Simulation summary

formula; space group; case; theory; remark; result
Sc2RuSn; P4/mmm; (110) slab, 9.1 Å thin film; HSE03; doubtful; electronic density of states near the Fermi level (within about 0.2 eV) 0.627 states/eV per atom
VPd5; Cmmm; -; r2SCAN+rVV10; doubtful: it includes the strain energy of another functional's geometry; heat of formation -0.23 eV/atom
Fr2HgF2Cl2; I4/mmm; (100) slab, 12.4 Å thin film; GGA-PBEsol; -; E_vac − E_CBM 3.39 eV
Si2Se; Cmcm; two-dimensional (2D) nanosheet, 1-layer-thick film; HSE; -; E_vac − E_CBM 4.45 eV
ZrSn3Se8; P2/m; -; SOGGA; doubtful: it includes the strain energy of another functional's geometry; heat of formation -0.56 eV/atom
Sc3In3Al2N8; P3m1; neutral vacant Sc site, cell size N_atoms = 32; GGA-PBEsol; -; "net spin magnetic moment per cell 3 μ_B; largest local magnetic moment (spin contribution) 0.494 μ_B"
Co3Pt5; P4/mmm; -; HSE; doubtful: the cells may be in different spin or electronic states, so their differences needn't come from the stated change; "electronic density of states near the Fermi level (within about 0.2 eV) 0.359 states/eV per atom; spin polarization near the Fermi level -26.69 %; largest local magnetic moment (spin contribution) 2.405 μ_B"
Pb2CdSnSe4; R3m; (11-20) surface, 10.5 Å film; DFT-LDA; -; E_vac − E_CBM 4.45 eV
NaSrBi; -; (10-10) film, about 7 Å thick (on the ordered crystal's own axes), with Ca for the outermost Sr; GGA-PBEsol; -; IP 3.52 eV
Fr2Na3I5; C2/m; (010) slab, 7.4 Å thin film; HSE03; -; E_vac − E_CBM 1.98 eV
Li2AgInCl6; R3; Pb incorporated on the In sublattice, substituted fraction x = 1/4; r2SCAN+rVV10; doubtful: it includes the strain energy of another functional's geometry; substitution energy 1.66 eV
NpAsSe; P4/nmm; neutral vacant Np site, supercell size: 24 atoms, reference: pure elements; DFT-LDA; doubtful: it includes the strain energy of another functional's geometry; formation energy E_f 2.39 eV
ScFeC2; P4/nmm; (100) slab, 8.3 Å thin film; SevenNet-0 (machine-learned potential); -; surface energy per unit area 1.77 J/m²
Ti2TaNbN4; I4/mmm; (100) slab, 6.5 Å thin film; HSE; -; vacuum work function 2.52 eV
Co3AgCu2; Cm; Rh incorporated on the Co sublattice (next to 4 Ag, 5 Co and 3 Cu), substituted fraction x = 1/18; GGA-PBEsol; -; substitution energy -0.09 eV
Pb7S5Se2; P-1; neutral vacant Se site, supercell size: 28 atoms, reference: pure elements; r²SCAN; doubtful; formation energy E_f 2.39 eV
ScBiSe3; R3m; Ti incorporated on the Sc sublattice, doped with 25% titanium; DFT-LDA; -; "net spin magnetic moment per cell 1 μ_B; largest local magnetic moment (spin contribution) 0.913 μ_B"
FeAl3Si2; Pbcn; Ge incorporated on the Si sublattice, substituted fraction x = 1/8; HISS; -; electronic density of states near the Fermi level (within about 0.4 eV) 0.192 states/eV per atom
Ag4Zn; C2/m; -; AM05; -; lowest optical-branch frequency at the BZ center (negative for an imaginary mode) 96.08 1/cm
ZrN; I4/mmm; neutral Zr vacancy, under +1.6% of biaxial strain in the (001) plane, 32-atom cell, Zr-rich; optB88-vdW; doubtful: it includes the strain energy of another functional's geometry; formation energy E_f 3.31 eV
ScAuO3; Cmmm; neutral vacant Sc site, supercell size: 30 atoms, reference: pure elements; BEEF-vdW; doubtful: it includes the strain energy of another functional's geometry; formation energy E_f 12.07 eV
Sc4HfNi5; P4/mmm; neutral Sc on the Hf site, supercell size: 40 atoms, reference: pure elements; N12; doubtful: it includes the strain energy of another functional's geometry; formation energy E_f -0.04 eV
α-Ta2C; -; Cd incorporated on the Ta sublattice, substituted fraction x = 1/18; DFT-LDA; -; electronic density of states near the Fermi level (within about 0.4 eV) 0.330 states/eV per atom
TaVMo2O11; R3m; sheet, 1 layer; HSE06+D3; -; cleaving energy 0.45 J/m²